beta-As2Te3 (R-3m), Nb replacing Te (6-fold site), 1 in 21 by r2SCAN+D3(BJ) → mean distance between the dopant and its 6 nearest neighbours 2.747 Å
CdCo3O4 (Pm-3m) by PET-OMat-S (machine-learned potential) (remark: not the ground state) → transverse sound velocity v_t of the polycrystalline aggregate 2.958 km s⁻¹, Debye temperature from elastic constants 443.3 K
ordered AlP0.5As0.5(11-20) surface (R-3m), 9.0 Å film by r2SCAN → D(E) averaged from about 0.2 eV below to about 0.2 eV above E_F 0.121 states/eV per atom
Ru2CoAgAl4 (R-3m), neutral Al vacancy (14-fold site), 32-atom cell, from the pure elements by r2SCAN → E_form 2.74 eV